We ran TASK on O_i point defect near the interface of a-HfO2 on a-In2O3 (1.0 Å into the amorphous In2O3 from interface 1, bonded to 1 Hf + 2 In at charge +2, bonded to 2 Hf + 2 In at charge -2) (remark: one site in one model; a metastable level in HSE06; the glass itself may hold the carrier; the defect moves or rebonds away from this site; not converged with the cell's size; the same calculation in HSE06 missed its lab check) and found that its E(+2/+1) − E_V, with E_V of amorphous In2O3 is 0.69 eV and its E(+1/0) − E_V, with E_V of amorphous In2O3 is 0.04 eV.